DFT results

AuCu3-type uranium trialuminide, (111)-oriented surface, 4.9 Å thick film; DFT (LDA) (remark: not the ground state); magnetization M 0.61 μ_B/atom
VSn2, (0001) film, about 7 Å thick, with Pb for the outermost Sn; DFT (LDA); magnetization M 0.75 μ_B/atom
beta-Co2As2O7 (C2/m), (110) surface, 9.9 Å film; DFT-HSE06; magnetization M 0.55 μ_B/atom
Fe2Cu3MnGe6 (C2/m, No. 12); DFT-PBEsol; magnetization M 0.25 μ_B/atom
Au3V (P63/mmc, No. 194); DFT-PBEsol (remark: not the ground state); magnetization M 0.63 μ_B/atom
Ni5Pd2Fe (I4/mmm, No. 139), (100)-oriented surface, 9.1 Å thick film; DFT-PBEsol; magnetization M 0.87 μ_B/atom
Ni6Sc2Si, (0001)-cut slab, ≈11-Å-thick layer with the outermost Ni substituted by Fe, indices in the ordered crystal's lattice basis; DFT-PBEsol; magnetization M 0.63 μ_B/atom
Pt2Fe, (10-10)-cut slab, ≈13-Å-thick layer; DFT-r2SCAN; magnetization M 1.37 μ_B/atom
Al3CuTi2 (P63/mmc, No. 194), (10-10)-oriented surface, 8.9 Å thick film; r2SCAN+D3(BJ); magnetization M 0.34 μ_B/atom
FeNaH3 (P63/mmc, No. 194); DFT-HSE06 (remark: doubtful: the run may have ended in a false, metastable or unconverged electronic or spin state); magnetization M 0.45 μ_B/atom
CrAgTe2 (R-3m, No. 166), (11-20)-oriented surface, 5.9 Å thick film; DFT-HSE06; magnetization M 0.75 μ_B/atom
MnW4 (I4/m, No. 87), (100)-oriented surface, 10.3 Å thick film; DFT-PBEsol (remark: doubtful); magnetization M 0.21 μ_B/atom
InPd2Np2 (P4/mbm, No. 127), (100)-oriented surface, 7.5 Å thick film; PBEsol+SOC (remark: not the ground state); magnetization M 1.47 μ_B/atom
Ni2CoFe (P-3m1, No. 164), (10-10)-oriented surface, 4.3 Å thick film; DFT-r2SCAN; magnetization M 1.53 μ_B/atom
CrGe2F6 (P-1, No. 2), 2D slab, 1-layer-thick film; BEEF-vdW; magnetization M 0.44 μ_B/atom
CrBa2O3F (P4/nmm, No. 129), (100)-oriented surface, 3.9 Å thick film; r2SCAN+rVV10; magnetization M 0.43 μ_B/atom